Formula & Space group & System & Functional & Remark & Result \\
\hline
zinc-blende BN & - & Cu at the B position, charge -1, spin 1/2, about Cs symmetry, nucleus: N with 3 B at 1.49 to 1.51 Å and 1 Cu at 1.81 Å, 1.81 Å from the atom with the most spin, mean of 2 alike & r²SCAN on HSE06 geometries & - & ¹⁴N nuclear quadrupole coupling constant -1.73 MHz; net spin within the atom's Voronoi cell 0.087 electrons \\
Al1 N1 & - & carbon-zirconium pair (C_N–Zr_Al), charge -1, spin 1/2, about Cs symmetry, nucleus: N with 3 Al at 1.84 to 1.88 Å and 1 Zr at 2.09 Å, 2.09 Å from the atom with the most spin, mean of 2 alike & HSE06 & - & ¹⁴N nuclear quadrupole coupling constant -1.00 MHz; η_EFG 0.62; net spin within the atom's Voronoi cell 0.045 electrons; Np↑ − Np↓ in the atom's PAW sphere 0.007 electrons \\
Si2N2O & Cmc21 & Co on Si's site, charge -1, spin 2, about C1 symmetry, nucleus: N with 2 Si at 1.68 Å and 1 Co at 1.88 Å, 1.88 Å from the atom with the most spin, mean of 2 alike & r²SCAN on HSE06 geometries & - & ¹⁴N nuclear quadrupole coupling constant -1.15 MHz; net spin within the atom's Voronoi cell 0.206 electrons \\
wurtzite GaN & P63mc & As on N's site next to interstitial F, charge 0, spin 1/2, about Cs symmetry, nucleus: N with 4 Ga at 1.92 to 1.98 Å, 3.17 Å from the atom with the most spin & r²SCAN on HSE06 geometries & this charge is never the stable one & ¹⁴N nuclear quadrupole coupling constant 0.46 MHz; net spin within the atom's Voronoi cell 0.105 electrons \\